B1 indium arsenide / DFT (LDA) / DOS near E$_F$ (about ±0.2 eV) 0.551 states/eV per atom / average v$_F$ 8.732 10⁵ m/s
monoclinic PtNi$_3$Ge$_2$Si$_2$ (Pm) / DFT-PBEsol (remark: doubtful: it includes the strain energy of another functional's geometry) / formation energy from the elements -0.50 eV atom⁻¹
monoclinic TaWSSe$_3$ (Pm), +1.5% uniaxial strain along [100] / r²SCAN+D3(BJ) / V/N 20.9 Å^3/atom
tetragonal C$_3$Sn (P$\bar{4}$m2) / DFT-r2SCAN / V/N 10.3 Å^3/atom